Calculated properties

r2SCAN run on Ga-Zn-O in the amorphous phase (Ga:Zn at. ratio 1:1), O atom (bonded to 2 Ga and 1 Zn; 2.90 Å from the defect) at an O vacancy (charge +2; the missing O was bonded to 2 Ga and 1 Zn; nearest metals Zn at 2.5 Å, Ga at 2.9 Å, Ga at 2.9 Å, Zn at 2.9 Å and Ga at 3.1 Å) (remark: such values missed their lab check; a learned potential made the glass; includes a lasting rearrangement of the glass) finished: ¹⁷O C_Q = 4.66 MHz, asymmetry parameter η of the electric field gradient tensor = 0.58
LAK ΔSCF on r2SCAN geometries run on Ga-Zn-O in the amorphous phase (Ga:Zn at. ratio 2:1), Ga atom (with a share of the trapped electrons; neighbours O at 1.91, 1.95 and 2.05 Å; nearest metal Zn at 2.39 Å; 2.9 Å from the defect) at interstitial H (charge -1; as a hydroxyl; nearest metals Ga at 2.4 Å, Ga at 2.6 Å, Ga at 2.9 Å, Zn at 3.0 Å and Ga at 3.1 Å) (remark: not checked against measurements; a learned potential made the glass; metals trap two of the electrons; without the cell's charged background, about 0.2 eV higher per unit of positive charge) finished: ΔBE(Ga 2p) relative to the Ga mean in the defect-free film = -0.53 eV
binary-encounter-Bethe (BEB) theory on G0W0 levels//ωB97X-D3(BJ) run on gaseous Si(OH), name: hydroxosilicon (remark: not checked against measurements) finished: total EI cross section (50 eV) = 5.70 Å², total EI cross section (70 eV) = 5.79 Å², total EI cross section (100 eV) = 5.48 Å², total EI cross section (200 eV) = 4.22 Å², total EI cross section (500 eV) = 2.44 Å², total EI cross section (1000 eV) = 1.47 Å²
r2SCAN-D4/SMD//B3LYP-D4 run on wet-etch step in which H3PO4 in water breaks the Ge-O bond of the GeO2 cluster model Ge(OGeH3)(OH)2-OGeH3, 3 further explicit waters, etchant at 1 mol/L, associative path (remark: this method missed its lab check) finished: relative Gibbs energy of the pre-reactive complex (25 °C, separated reactants as zero) = -3.4 kJ mol⁻¹, G_rel of the 1st intermediate (adduct, T = 25 °C, referenced to separated reactants) = 17.0 kJ mol⁻¹, Gibbs free energy of the second intermediate (adduct) relative to the separated reactants at 25 °C = 11.6 kJ mol⁻¹, Gibbs free energy change ΔG on going from the separated reactants to the second TS (Ge–O scission) at 25 °C = 23.9 kJ mol⁻¹, Gibbs free energy of the product complex relative to the separated reactants at 25 °C = 0.0 kJ mol⁻¹
PBEsol ΔSCF on r2SCAN+rVV10 geometries run on bare W(110), C atom (bonded to 2 H, C and S) of intact adsorbed BuSH, coverage 0.88 per nm² (remark: its lab check passed, but had no case like this; at best metastable, as a reacted form is lower) finished: E_B(C 1s) (E_F = 0, calibrated to one experimental line) = 285.02 eV
r2SCAN+rVV10 run on Al/Zr(0001) (single adatom) (remark: this method missed its lab check on metal adatoms; the slab's magnetism may be an artefact) finished: atomic adsorption energy with respect to the isolated atom (negative means binding) = -3.715 eV
RPBE//rev-vdW-DF2 run on SiH3Cl* → SiH2Cl* + H* step on PtSi(011) with Si termination, axes b < a < c, and 5.1 F per nm² preadsorbed, 1.58 nm² cell (remark: the surface itself rearranges; the layer rearranges into a higher form than its reference, and a lower one may exist; the products may have a lower form, or attract; the top lies below the separated reactants or products) finished: reverse barrier referenced to the products adsorbed separately = -0.26 eV
LAK on r2SCAN geometries run on Si-substituted AlAs (F-43m, As-site dopant fraction 6.25%, dopant concentration 1.4×10²¹ cm⁻³), periodic array of neutral dopants, at the undoped r2SCAN lattice, no spin-orbit coupling (remark: not checked against measurements) finished: Bloch character of the unfolded band at the Fermi energy = 65 %, fraction of the band's weight on silicon at the Fermi surface = 16 %, projected weight of the undoped band on the atom to be replaced, at the Fermi surface = 5.1 %
BEEF-vdW on rescaled rev-vdW-DF2 geometries run on H occupying an interstitial site under the Al-terminated (110) surface of gamma-TiAl, indices of the four-atom cell, the most weakly bound atom of an adsorbed layer of 10.2 H atoms/nm² (7 per cell), with the others left on the surface, most stable site up to 2.15 Å deep (remark: the same calculation in rev-vdW-DF2 missed its lab check on pure metals) finished: E_rel with respect to H_ads = 0.43 eV
LDA + Kubo-Greenwood on PBEsol geometries run on Ti36Al24N40 as a non-crystalline solid, melt-quenched, atoms at rest (remark: the same calculation in r2SCAN missed its lab check on glasses; the true value may be far higher, owing to localization; a learned potential made the glass) finished: resistivity at 0 K = 278 μΩ cm
PBEsol ΔSCF on r2SCAN geometries run on zinc-blende indium(III) phosphide in #216, P_{In}-Sn_{In} complex, charge +1, atom: In with 4 P at 2.54 to 2.62 Å, 4.1 Å from the defect (remark: such values missed their lab check, which had only other elements; one k-point can split like atoms by about 0.3 eV) finished: In 3d core-level binding energy shift from the defect-free crystal = 0.34 eV
r2SCAN+rVV10 run on near-interface O vacancy at Al2O3 on cation-terminated In0.5Ga0.5As(001), 1.0 Å into the amorphous Al2O3 from interface 1, the upper cation-terminated (001) face of In0.5Ga0.5As against Al2O3, total charge 0, reaction: the O vacancy + H2 → 2 H on its cations (remark: one path at one site in one model; not checked against measurements) finished: E_TS − E_IS = 0.31 eV, reverse barrier = 1.67 eV, total-energy change from initial to final state = -1.37 eV
rev-vdW-DF2//r2SCAN+rVV10 run on a-Si2N2O slab carrying 1.7 NH2, 3.4 OH and 3.4 NH per nm² of surface, etch step (*N)(*O)2Si(NH2) + HCl(g) → (*O)2SiCl(NH2) + *NH (HCl breaking the Si-N back bond), at the Si that starts bonded to O at 1.63, O at 1.64, N at 1.71 and N at 1.72 Å, whose 1.72 Å bond breaks, 1.18 nm² cell (remark: not checked against measurements; one patch of a glass that a learned potential made; one site of one small amorphous model; the surface is metastable, as it has a lower form) finished: product energy relative to the separated reactants at the best site found = 0.02 eV
r2SCAN run on polar orthorhombic (Pca21) HfO2 with N on 3.12% of the anion sites and compensating vacancies on 1.56% of the O sites, clamped to the polar phase's (001) plane at -2% biaxial strain, in its own lowest orientation, Hf32O61N2 cell (remark: not checked against measurements) finished: energy relative to the polar o-phase (Pca2_1) film = -26.5 meV per formula unit
transition-state theory on rev-vdW-DF2//r2SCAN+rVV10 run on hydroxylated anatase TiO2(001), with 4.7 terminal OH per nm², reaction O-H* + O-Ti(OH)3* → (O)2Ti(OH)2* + H2O (condensation; following O-H* + TiCl4 → O-TiCl3* + HCl and then O-TiCl3* + H2O → O-TiCl2(OH)* + HCl and then O-TiCl2(OH)* + H2O → O-TiCl(OH)2* + HCl and then O-TiCl(OH)2* + H2O → O-Ti(OH)3* + HCl; the grafted Ti is bonded to two O of the surface), 1.28 nm² cell (remark: not checked against measurements; the products lie above the transition state) finished: decadic logarithm of the kinetic constant for passing over the barrier, k in s⁻¹, at 100 °C = 8.2, decadic logarithm of the kinetic constant for passing over the barrier, k in s⁻¹, at 200 °C = 9.1, decadic logarithm of the kinetic constant for passing over the barrier, k in s⁻¹, at 300 °C = 9.6, decadic logarithm of the kinetic constant for passing over the barrier, k in s⁻¹, at 400 °C = 10.0
RPBE on r2SCAN+rVV10 geometries run on a shorted capacitor of polar (Pca21) HfO2 (001) between C-ended TiC(111) electrodes, 8 cation planes thick, rock-salt TiC strained to fit the film, single domain, polarization counted from cubic fluorite (remark: not checked against measurements; an electrode reconstructed; an interface reacted) finished: out-of-plane internal field E_int in the film (positive if parallel to the polarization) = 6.6 MV/cm
r2SCAN+rVV10 run on β-Si3N4(0001) surface with 6.0 NH2/nm² and 6.0 NH/nm², reaction Hf-N-H* + Si2Cl6 → Hf-N-Si(SiCl3)Cl2* + HCl (next cycle's ligand exchange; following N-H* + HfCl4 → N-HfCl3* + HCl and then N-HfCl3* + NH3 → N-HfCl2(NH2)* + HCl and then N-HfCl2(NH2)* + NH3 → N-HfCl(NH2)2* + HCl and then N-HfCl(NH2)2* + NH3 → N-Hf(NH2)3* + HCl; the grafted Hf is bonded to one N and two NH2 of the surface; SiCl3 = trichlorosilyl), 1.50 nm² cell (remark: this method missed its lab check on barriers; a higher saddle may lie on the way; a lower path may exist; the path ends above the lowest product, and the step's own rise may be far lower) finished: ΔE‡_overall, largest rise from any state to a subsequent one, desorption step included = 1.22 eV
rev-vdW-DF2 run on a-SiO2 (4.1 OH/nm²), band of the Si-O stretch of O bonded to Hf and Si (mixed with the antisymmetric Hf-O stretch of O bonded to Hf and Si; Si-O stretch of OH bonded to Si; the lower in wavenumber of 2 such; one mode per cell) at the reacting site after the step O-H* + O-HfI3* → (O)2HfI2* + HI (earlier: HfI4 binds at O-H and loses I as HI), 1.5 nm² cell (remark: such values missed their lab check in r2SCAN+rVV10; one small patch, and a learned potential made the glass; the product may have lower forms) finished: ν̃_harm = 950 cm-1
CCSD(T)//PBE0-D3(BJ) run on the gas-phase reaction CH2CCHCHCHCCH → CHCCHCHCHCCH + H finished: reaction enthalpy Δ_rH at T = 298 K = 342.0 kJ mol⁻¹
rev-vdW-DF2//r2SCAN+rVV10 run on SiH2Cl2 on the unhydrogenated diamond(100) (2×1) surface with symmetric C–C dimers, coverage 0.99 per nm², reacted: split into SiHCl2 (on C) and H (on C), 1 Si-H bond opened (remark: the same calculation in r2SCAN+rVV10 missed its lab check; other products may be lower) finished: reactive adsorption energy from the gas (negative if exothermic) = -3.88 eV
ωB97M-V//ωB97X-D3(BJ) run on gas-phase dissociation S(NHMe)(NEtMe)⁺ → S(NEtMe)⁺ + NHMe (remark: not checked against measurements) finished: fragmentation energy at 0 K = 2.59 eV
LAK on r2SCAN geometries run on amorphous In-Ga-Zn oxide (In:Ga:Zn = 3:2:1), Zn atom (bonded to 4 O; 3.39 Å from the defect) at an O vacancy holding one H (charge -1; as H on metal; the missing O was bonded to 2 In and 1 Ga; nearest metals In at 1.9 Å, In at 2.1 Å, Ga at 2.4 Å, Ga at 3.3 Å and Ga at 3.4 Å) (remark: such values missed their lab check; a learned potential made the glass; it may ionize in a larger cell; metals trap two of the electrons, and in HSE06 such forms are almost never as stable as charge +1) finished: zinc-67 quadrupolar coupling C_Q = 7.6 MHz
RPBE//rev-vdW-DF2 run on cyclo[CH2CH2CH2CH2CHCH]* → cyclo[CH2CH2CH2CHCHCH]* + H* step on C54-TiSi2(131) (Si/Ti termination, axes a < b < c) (remark: not checked against measurements) finished: ΔE_rxn (species adsorbed separately) = 0.34 eV
HSE06 run on zircon-type hafnium orthosilicate, B_{Si}-Ti_{Hf} complex, charge 0, spin 1/2, about Cs symmetry, nucleus: O with 1 Si at 1.64 Å, 1 Ti at 2.02 Å and 1 Hf at 2.31 Å, 2.84 Å from the atom with the most spin, mean of 2 alike (remark: a lower, rearranged state exists) finished: atomic p spin population ρ_p (PAW sphere) = 0.015 electrons
PBEsol ΔSCF on r2SCAN+rVV10 geometries run on fluorinated wurtzite ZnO(10-10), with 11.9 F per nm², C atom (bonded to 2 H, C and S) of intact adsorbed EtSH, coverage 0.75 per nm² (remark: its lab check passed, but had no case like this; the surface is metastable, as it has a lower form; a bond of the surface opens) finished: E_B(C 1s) (adsorbate-free surface E_vac = 0, calibrated to one experimental line) = 292.22 eV
r2SCAN molecular dynamics run on clean MgO(100) surface, one impact of a neutral 50 eV Ar atom, incident along the normal, on a line that passes 1.09 Å from O at the top and 1.11 Å from Mg at the top, slab at 0 K (remark: the total energy wasn't well conserved; one trajectory, not a mean) finished: kinetic energy of the remaining atoms at the end of the simulation (385 fs) = 12.62 eV, ΔE_pot(t_end = 385 fs) = 11.85 eV, cumulative energy removed by heat-bath damping at the end of the run (t = 385 fs) = 18.93 eV
LC-ωPBE-D3(BJ)/SMD//B3LYP-D4 run on aqueous cleavage of the Zn-O bond of Zn(OH)(H2O)2-OSn(OH)3 (a cluster model of an oxide of In, Ga, Zn or Sn, such as IGZO or ITO) by HF with H3O⁺, 3 further explicit waters, etchant at 1 mol/L, its parts already together, a path on which the metal first binds the new group (remark: this method missed its lab check; the change with temperature is unreliable; the metal has fewer neighbors than in many solids, so may react far more easily than its film; the metal may hold too few waters; ωB97M-V's barriers on metals are below measured ones; forms with a further bridge, which can be much lower, were left out) finished: lg(k/s⁻¹) per bond from Eyring theory at 80 °C and c(preassociated etchant) = 1 mol/L = 7.1
r2SCAN+rVV10 run on polar orthorhombic (Pca21) Hf0.25Zr0.75O2 with Ga on 6.25% of the cation sites and compensating vacancies on 1.56% of the O sites, stress-free, one quasi-random Zr23Hf7Ga2O63 cell, single domain, axis 1 the long one and 3 along the polarization as counted from fluorite (remark: not checked against measurements) finished: stiffness coefficient C11 = 328 GPa, stiffness coefficient C22 = 387 GPa, stiffness coefficient C33 = 393 GPa, stiffness coefficient C23 = 132 GPa, stiffness coefficient C13 = 102 GPa, stiffness coefficient C12 = 131 GPa
RPBE//rev-vdW-DF2 run on the reaction Al(CH3)2Cl* → Al(CH3)2* + Cl* on Al-terminated Al3Ti(110) precovered with 3.6 N(CH3)2 per nm², 1.4 nm² cell (remark: the layer rearranges into a higher form than its reference, and a lower one may exist; any barrier to entering the layer is left out) finished: E_TS − E(gas-phase reactant) = 1.16 eV
HSE06 run on F interstitial near the Si4O5N2–Si(001) interface, 0.6 Å into the amorphous Si4O5N2 from interface 2, bonded to 1 Si at charge +1, bonded to 1 Si at charge -1, Fermi level at the VBM of Si, against F2 molecules (remark: one site in one model; includes a wider rearrangement of the stack; its rebonding leaves an atom further out short of a bond; not checked against measurements) finished: E_f (q = 0) = -3.36 eV
HISS run on S_Si in the vicinity of the SiO2/Si(001) interface, 4.0 Å into the Si from interface 1 (remark: one site in one model; shallow levels aren't counted) finished: most stable defect charge state with the Fermi energy at the top of the silicon valence band = 2 e, q at E_F = E_CBM of Si = 0.00 e
harmonic transition-state theory on RPBE//rev-vdW-DF2 run on elementary step CH3CHCHN(CH3)CH3* → N(CH3)2* + CH3CHCH* over (Ni,Si)-terminated NiSi(010) indexed with b < a < c finished: log10 of the forward rate constant in s⁻¹ at 200 °C = 7.2, log10 of the forward rate constant in s⁻¹ at 300 °C = 8.4, log10 of the forward rate constant in s⁻¹ at 400 °C = 9.3, lg(k_rev/s⁻¹) at 300 °C, site-normalised, unit coverages = 1.9, log10 of the probability of reaction per surface impingement from the gas at 300 °C = -8.2